DFT results

* SrCaMn2O5 in Pmmm: DFT-PBEsol density of states within about 0.2 eV of the Fermi level 0.126 states/eV per atom, spin polarisation near the Fermi level 33.42 %, largest spin moment on one atom 3.170 μB
* tetragonal AgAlCu in I4mm: DFT-PBE density of states within about 0.2 eV of the Fermi level 0.232 states/eV per atom, mean Fermi velocity 10.91 10⁵ m/s
* orthorhombic GeSiTi in F222, (001)-plane biaxial strain: +1%, cell clamped out of plane: DFT-PBE density of states within about 0.2 eV of the Fermi level 0.364 states/eV per atom, energy relative to the unstrained cell 2.435 meV/atom, mean in-plane stress, positive in tension 2.627 GPa
* rock-salt mercury telluride: DFT-PBE density of states within about 0.2 eV of the Fermi level 0.552 states/eV per atom, mean Fermi velocity 8.809 10⁵ m/s
* monoclinic AlMo2W in P2/m: SCAN density of states within about 0.2 eV of the Fermi level 0.633 states/eV per atom, mean Fermi velocity 4.416 10⁵ m/s
* β-Zr in Im-3m: DFT-PBEsol density of states within about 0.2 eV of the Fermi level 1.677 states/eV per atom, mean Fermi velocity 4.287 10⁵ m/s, Drude plasma energy (mean over directions) 6.637 eV, resistivity times mean free path, ρλ (mean over directions) 5.557 10⁻¹⁶ Ω m², energy relative to the hcp structure 65.86 meV/atom
* rhombohedral BGaNSb in R3m, under 12 GPa: DFT-PBEsol density of states within about 0.2 eV of the Fermi level 0.148 states/eV per atom
* tetragonal GeInS4Sb in I-4m2: DFT-r2SCAN density of states within about 0.2 eV of the Fermi level 0.112 states/eV per atom
* tetragonal FeMnSe2 in P-4m2: DFT-r2SCAN density of states within about 0.2 eV of the Fermi level 0.421 states/eV per atom, mean Fermi velocity 4.027 10⁵ m/s, spin polarisation near the Fermi level 12.51 %, largest spin moment on one atom 2.542 μB
* hexagonal CCaNa4S in P-6m2, shear strain of +4.5% between the [11-20] and [0001] directions: DFT-PBEsol (remark: doubtful) density of states within about 0.2 eV of the Fermi level 0.126 states/eV per atom
* hexagonal CdFPPb in P-6m2, lattice fixed to that of CdHgPF: PW91 density of states within about 0.2 eV of the Fermi level 0.365 states/eV per atom, mean Fermi velocity 7.751 10⁵ m/s
* orthorhombic Ag2FTe2Y in Cmmm: DFT-r2SCAN density of states within about 0.2 eV of the Fermi level 0.179 states/eV per atom
* rhombohedral Cd5Sn in R32, (0001)-plane biaxial strain: +1%: DFT-PBE density of states within about 0.2 eV of the Fermi level 0.431 states/eV per atom, mean in-plane stress, positive in tension 0.757 GPa
* Si3C2Ge in P3m1: PBE+SOC density of states within about 0.2 eV of the Fermi level 0.255 states/eV per atom
* trigonal PdPt in P-3m1, lattice fixed to that of PdNi: DFT-PBE density of states within about 0.2 eV of the Fermi level 1.972 states/eV per atom, mean Fermi velocity 2.724 10⁵ m/s, Drude plasma energy (mean over directions) 6.830 eV, Drude plasma energy (in the basal plane) 6.694 eV, Drude plasma energy (along c) 7.096 eV, resistivity times mean free path, ρλ (mean over directions) 4.200 10⁻¹⁶ Ω m²
* monoclinic O6RuSnSr2 in C2/m, shear strain of +3% between the [010] and [001] directions: DFT-PBEsol density of states within about 0.2 eV of the Fermi level 0.491 states/eV per atom, spin polarisation near the Fermi level -99.41 %, largest spin moment on one atom 1.373 μB, energy relative to the unstrained cell 1.698 meV/atom, shear stress 1.421 GPa